- CuHg2Cl2 (P-4m2): DFT-r2SCAN fraction of incident solar radiation absorbed by a flat surface 55 %, principal plasma energy ratio ħω_p,mid/ħω_p,max 1
- KVW2O9 (Cmm2): DFT-r2SCAN computed band gap 2.27 eV